DFT results

[rev-vdW-DF2] La2YRh3C6 (lanthanum yttrium rhodium carbide) (C2) (remark: doubtful: it includes the strain energy of another functional's geometry): energy of mixing ΔE_mix (reference states: YRhC2 and LaRhC2, both in space group Amm2) = 17.26 meV per atom